First-principles data

pristine Ru(0001), band of the C-H stretch of CH3 bonded to C (the higher in wavenumber of 2 such; one mode per cell) at the reacting site after the step AlMe2(OiPr) → AlMe(OiPr)* + Me*, 1.0 nm² cell; rev-vdW-DF2 (remark: not checked against measurements; the product may have lower forms); infrared intensity (per cell, field normal to the surface): 14 km/mol
α-cristobalite SiO₂(101) surface with 4.9 single silanol groups per nm², band of the O-H stretch of weakly hydrogen-bonded OH bonded to Si (the higher in wavenumber of 2 such; 2 modes per cell) at the reacting site before the step O-H* + Si(nPr)Cl3 → O-SiCl3* + C3H8, 1.6 nm² cell; rev-vdW-DF2 (remark: not checked against measurements); infrared intensity (per cell, field normal to the surface): 6.0 km/mol
(111) face of silicon with one hydrogen atom chemisorbed on each outermost atom, band of the antisymmetric Si-C stretch of CH3 bonded to Si (mixed with the rock of CH3 bonded to Si; 2 modes per cell) at the reacting site after the step Si-H* + SiMe3(NMe2) → Si-SiMe3* + HNMe2, 1.2 nm² cell; rev-vdW-DF2 (remark: not checked against measurements; the product may have lower forms); infrared intensity (per cell, field normal to the surface): 0.0 km/mol
β-Si₃N₄(0001) covered with NH₂ (6.0 nm⁻²) and NH (6.0 nm⁻²), band of the rock of SiH3 bonded to N (mixed with the bend of NH bonded to two Si; one mode per cell) at the reacting site after the step N-H* + SiH3(NiPr2) → N-SiH3* + HNiPr2, 1.5 nm² cell; rev-vdW-DF2 (remark: not checked against measurements; the product may have lower forms); infrared intensity (per cell, field normal to the surface): 0.5 km/mol
hydroxylated monoclinic ZrO2(-111), with 4.5 bridging OH per nm², band of the bend of OH bonded to Hf and two Zr (the higher in wavenumber of 2 such; one mode per cell) at the reacting site before the step O-HfCl3* + H2O → O-HfCl2(OH)* + HCl (earlier: HfCl4 binds at O-H and loses Cl as HCl), 1.3 nm² cell; DFT (PBEsol) (remark: not checked against measurements; rough, from few k-points); infrared intensity (per cell, summed over both in-plane directions): 240 km/mol
pristine Rh(111), band of the in-plane vibration of H bonded to three Rh (one mode per cell) at the reacting site before the step C5H5* + H* → CpH (earlier: CpH dissociates at a bond to H), 1.0 nm² cell; rev-vdW-DF2 (remark: not checked against measurements); infrared intensity (per cell, field normal to the surface): 0.0 km/mol
OH-terminated amorphous HfO₂ (6.7 OH nm⁻²), band of the antisymmetric Hf-O stretch of O bonded to two Hf (mixed with the antisymmetric Hf-O stretch of OH bonded to two Hf; one mode per cell) at the reacting site after the step O-H* + O-HfCl3* → (O)2HfCl2* + HCl (earlier: HfCl4 binds at O-H and loses Cl as HCl), 1.2 nm² cell; r2SCAN+rVV10 (remark: not checked against measurements; one small patch, and a learned potential made the glass; the product may have lower forms); infrared intensity (per cell, field normal to the surface): 23 km/mol
OH-terminated amorphous InGaZnO₄ (6.9 OH nm⁻²), band of the O-H stretch of OH bonded to Ga and In (one mode per cell) at the reacting site before the step O-H* + ZnEt2 → O-ZnEt* + C2H6, 1.2 nm² cell; DFT (PBEsol) (remark: not checked against measurements; one small patch, and a learned potential made the glass); infrared intensity (per cell, field normal to the surface): 29 km/mol
pristine Mo(110), band of the symmetric Mo-Si stretch of SiH bonded to three Mo (one mode per cell) at the reacting site after the step SiH3(NiPr2) → SiH3* + NiPr2*, 1.1 nm² cell; rev-vdW-DF2 (remark: not checked against measurements; the product may have lower forms); infrared intensity (per cell, field normal to the surface): 0.7 km/mol